Computed values

According to r2SCAN + spin-orbit coupling, holes in the valence band of wurtzite-stannite Cu2HgGeS4 (No. 31) (remark: The undoped crystal's own electrons and holes change the coefficient by 10 μV/K or more up to 10¹⁹ per cm³ at 600 K and up to 10²⁰ at 900 K, and the second set's often at heavier doping and lower temperature too. Those values, of which some even have their sign reversed, hang on the gap, and on giving electrons and holes the same relaxation time. r2SCAN usually makes a gap too narrow. HSE06 gives these bands a gap of 1.18 eV) has a (S²σ/τ)_max at T = 300 K of 10 ×10¹⁰ W/(m K² s), a (S²σ/τ)_max at T = 600 K of 28 ×10¹⁰ W/(m K² s) and a (S²σ/τ)_max at T = 900 K of 42 ×10¹⁰ W/(m K² s). At the r2SCAN and r2SCAN+rVV10 level, Ca2MgBiSb (No. 36) (remark: signs depend on the cell's orientation) shows a lattice contribution to the linear electro-optic coefficient r23 of 2.21 pm/V, a lattice contribution to the linear electro-optic coefficient r33 of 2.49 pm/V, a lattice contribution to the linear electro-optic coefficient r13 of 2.05 pm/V, a lattice contribution to the linear electro-optic coefficient r51 of -0.34 pm/V and a lattice contribution to the linear electro-optic coefficient r42 of 0.21 pm/V. According to r²SCAN, BaGa2SiS6 (No. 1) (remark: signs depend on the cell's orientation) has a frequency-doubling coefficient d31 of -3.56 pm/V, a frequency-doubling coefficient d14 of -2.58 pm/V, a frequency-doubling coefficient d13 of -2.52 pm/V and a frequency-doubling coefficient d32 of 1.10 pm/V. At the r²SCAN level, Cu2GaBS4 (No. 82) (at 600 K) shows an a-axis lattice thermal conductivity of a single 100 nm grain of 2.1 W/(m·K), a lattice contribution to the thermal conductivity along b within one grain of size 100 nm of 2.1 W/(m·K) and a c-axis lattice thermal conductivity of a single 100 nm grain of 2.0 W/(m·K). According to r²SCAN, AgPdInO4 (No. 74) has a lattice vibrational free energy at 50 K of 60 meV atom⁻¹, a lattice vibrational free energy at 100 K of 58 meV atom⁻¹, a lattice vibrational free energy at 200 K of 47 meV atom⁻¹, a lattice vibrational free energy at 298 K of 28 meV atom⁻¹, a lattice vibrational free energy at 600 K of -67 meV atom⁻¹ and a lattice vibrational free energy at 1000 K of -250 meV atom⁻¹. According to r²SCAN, Nd4Si3S12 (No. 161) has an rms vibrational amplitude of neodymium along a single axis at T = 298 K of 0.113 Å, an rms vibrational amplitude of silicon along a single axis at T = 298 K of 0.091 Å and an rms vibrational amplitude of sulfur along a single axis at T = 298 K of 0.108 Å. At the r2SCAN + spin-orbit coupling level, conduction electrons in InTaO4 (No. 12) shows a Seebeck coefficient at 600 K and a carrier concentration of 1e+18 cm⁻³ of -545 μV K⁻¹, a Seebeck coefficient at 600 K and a carrier concentration of 1e+19 cm⁻³ of -348 μV K⁻¹, a Seebeck coefficient at 600 K and a carrier concentration of 1e+20 cm⁻³ of -167 μV K⁻¹ and a Seebeck coefficient at 600 K and a carrier concentration of 1e+21 cm⁻³ of -60 μV K⁻¹. According to r²SCAN, Cs2PdF6 (No. 225) (remark: without LO-TO splitting) has a highest optical phonon frequency at Γ of 587 cm-1. According to HSE06 + spin-orbit coupling, conduction electrons in Sr3Y2O6 (No. 139) has a Seebeck coefficient at 600 K and a carrier concentration of 1e+18 cm⁻³ of -467 μV K⁻¹, a Seebeck coefficient at 600 K and a carrier concentration of 1e+19 cm⁻³ of -272 μV K⁻¹ and a Seebeck coefficient at 600 K and a carrier concentration of 1e+20 cm⁻³ of -106 μV K⁻¹. At the r2SCAN + spin-orbit coupling level, conduction electrons in xenotime TmPO4 shows a Seebeck coefficient at 600 K and a carrier concentration of 1e+18 cm⁻³ of -729 μV K⁻¹, a Seebeck coefficient at 600 K and a carrier concentration of 1e+19 cm⁻³ of -532 μV K⁻¹, a Seebeck coefficient at 600 K and a carrier concentration of 1e+20 cm⁻³ of -339 μV K⁻¹ and a Seebeck coefficient at 600 K and a carrier concentration of 1e+21 cm⁻³ of -167 μV K⁻¹. According to r²SCAN, alpha-Ga2O3 has an rms vibrational amplitude of gallium along a single axis at T = 298 K of 0.060 Å and an rms vibrational amplitude of oxygen along a single axis at T = 298 K of 0.065 Å. At the HSE06 + spin-orbit coupling level, θ-TaN (P-6m2) shows a 300 K intrinsic carrier concentration of 1.1e+19 cm^-3, a 600 K intrinsic carrier concentration of 2.3e+19 cm^-3 and a 900 K intrinsic carrier concentration of 4.2e+19 cm^-3.